Computed values

Task: estimate the PET-MAD-S 1.6 (machine-learned potential) result for In2Al3P4Sb (space group R3m).
Answer: incompressibility 66 GPa

Task: estimate the DFT (LDA) result for SrNi4P2 (001) (space group P4_2/mnm) (8.7 Å thick layer).
Answer: DOS near EF (about ±0.2 eV) 0.912 states/eV per atom

Task: estimate the r2SCAN+SOC result for Pt7Cu (space group Fm-3m).
Answer: DOS near EF (about ±0.4 eV) 1.070 states/eV per atom

Task: estimate the HSE12s result for a (100) film of ZrAu2 (about 7 Å thick, with Cu for the outermost Au).
Answer: DOS near EF (about ±0.2 eV) 0.409 states/eV per atom, spin polarization around the Fermi energy 44.22 % and maximum site-projected spin moment 0.623 μ_B

Task: estimate the DFT-r2SCAN result for Sn2GeN4 (space group Imma).
Answer: cell volume per atom 12 Å^3/atom

Q: What does TM give for a neutral Cu vacancy in Ag2CuSn (space group P4/mmm) (32-atom cell, from the pure elements) (remark: doubtful: it includes the strain energy of another functional's geometry)?
A: The formation energy is 0.4 eV.

Q: What does BEEF-vdW give for Te substituting for At (TeAt) in Fr2LiYAt6 (space group I4/mmm) (on 1 of 18 sublattice sites)?
A: The total spin moment per cell is 1 μ_B and the maximum site-projected spin moment is 0.366 μ_B.

Task: estimate the PBEsol+DMFT result for a neutral vacancy on the Pd sublattice (VPd) (6-fold site) in Ca2Pd3Sb2 (space group C2/m) (28-site supercell).
Answer: largest paramagnetic-state d-shell local moment at long times 0.016 μ_B and largest instantaneous d-electron local moment 0.619 μ_B

Task: estimate the r2SCAN+SOC result for Ga substituting for Pt (GaPt) in Mg4Pt2PdAu (space group R-3m) (on 1 of 8 sublattice sites).
Answer: DOS near EF (about ±0.4 eV) 0.320 states/eV per atom

Q: What does PET-OMat-S (machine-learned potential) give for VSn2TaTe7Se (space group Pm) (remark: doubtful: it includes the strain energy of another functional's geometry)?
A: The heat of formation is -0.2 eV per atom.

Q: What does vdW-DF-cx give for PdNiCu (110) (space group I4mm) (7.5 Å thick layer)?
A: The work function φ is 4.8 eV.

Task: estimate the MACE-MPA-0 (machine-learned potential) result for Fe4CoPd2Ni (space group P4/mmm).
Answer: cell volume per atom 13 Å^3/atom